Simulation summary

r2SCAN+rVV10 run on orthorhombic Ca3GeN [Pnma, #62] finished: formation energy per atom = -0.90 eV/atom